compound	symmetry	system	functional	result
Be₂HF₃	C2	-	HSE	mean H–neighbor distance (2 nearest neighbors) 1.444 Å; mean F–neighbor distance (2 nearest neighbors) 1.545 Å
Hf₂CAs	P6₃/mmc	-	r²SCAN	phonon-induced electrical resistivity parallel to the basal plane at 300 K 25.61 uOhm cm; c-axis electron-phonon resistivity at 300 K 93.58 uOhm cm; EPC constant λ 0.601; mean free path le of conduction electrons at 300 K 4.262 nm
TaZrMo₂P₄	Amm2	-	HSE	mean atomic volume 15.5 Å3/atom
NiAu₂CuSn₂	Immm	+1.5% [001] uniaxial strain	GGA-PBEsol	theoretical band gap Eg 0.00 eV